[r2SCAN ΔSCF on r2SCAN+rVV10 geometries] hydroxylated (001) face of monoclinic-phase HfO2 bearing 7.6 bridging OH groups per square nanometer, surface Hf atom (bonded to 6 O, and to O of the adsorbate; 1.2 Å below the adsorbate-free surface's top heavy atom) beside intact adsorbed N2O, surface coverage 0.95 nm⁻² (remark: its lab check passed, but had no case like this; its calibration, in a metal, may not carry over; less sure for a transition metal in a compound): core-level Hf 4f7/2 binding energy (from the vacuum level of the adsorbate-free surface, calibrated to one measured line) = 21.47 eV